Calculated properties

BiCaS2F (space group P4/nmm) was studied in r2SCAN+D3(BJ)-ATM, where its mh* (harmonic average over directions) equals 0.183 m0.
Within HSE06@PBE, Al3InAsPSb2 (space group Pmm2) is found to have a calculated largest Eg near the Fermi energy of 1.099 eV and a calculated HOMO-LUMO gap of 1.099 eV.
A 2D form of hexagonal MoTe2 (3 layers) was studied in LDA (VWN), where its mh* (harmonic average over directions) equals 1.988 m0.
Within WC, a (110) slab of Au4Ti (space group I4/m) (13.7 Å film) is found to have an electron work function of 5.10 eV.
Within LDA, NbTaN2 (space group P-6m2) is found to have a formation energy from the elements of -1.58 eV per atom.
N substituting for O in Ba2ZnMoO6 (space group Fm-3m) (1 in 24) was studied in r2SCAN+D3(BJ) (remark: doubtful), where its total spin magnetic moment of the cell equals 1 μB.
C15 V2Hf (space group Fd-3m) was studied in LDA (remark: doubtful), where its DOS within ~0.4 eV of EF equals 1.755 states/eV per atom.
Within PET-OMat-S (machine-learned potential), a neutral vacancy on the Al sublattice in Al3CuHf2 (space group R-3m) (24-atom cell, from the pure elements) is found to have a formation enthalpy of 2.50 eV.